{"formula": "ZrPd2", "sg": "I4/mmm", "xc": "r2SCAN meta-GGA", "calculated density [g/cm³]": 9.79, "ΔE vs. competing phases [meV atom⁻¹]": 11, "cohesive energy per atom [eV/atom]": 5.41, "total DOS at the Fermi energy [per eV per atom]": 0.58}